Simulation summary

formula; symmetry; system; method; computed energy gap [eV]
Cu₄PbGeS₄Se₂; No. 8; -; GGA-PBEsol; 0.00
ZrPtSnSe₆; No. 156; -; rev-vdW-DF2; 0.00
PbGe₁₄Si; No. 156; -; OFR2; 0.00
ZrTe; P-6m2; -2.4% uniaxial strain along [11-20]; r²SCAN-L; 0.00
Ge₃Si₄; No. 166; -; HSE; 0.00
C₁₆H₆Cl₂N₄; No. 14; at a pressure of 4 GPa; DFT-LDA; 1.00
ordered ZnGa₀.₅Al₁.₅O₄; No. 8; -; HSE06@PBE; 4.28
CeSn; No. 221; -; PBEsol+SOC; 0.00
Al3PtCu4; P2/m; -; GGA-PBEsol; 0.00
BaCu₂TiS₄; No. 23; at a pressure of 3 GPa; evGW@r²SCAN; 1.94
MgCu₅S₅Se; No. 156; -1.5% (0001) biaxial strain; GGA-PBEsol; 0.00
Zn₂GaMg; No. 51; -2% [001] uniaxial strain; r²SCAN; 0.00
Hf₂CN₄; No. 164; +3% (0001) biaxial strain; r²SCAN0; 4.41
arsenopyrite-type rhodium diantimonide; -; +2.4% [100] uniaxial strain; r²SCAN; 0.00
CdCoF₅; No. 71; spin-paired calculation; HSE; 3.61
CsOsBr₆; No. 166; at a pressure of 4 GPa; HSE; 0.69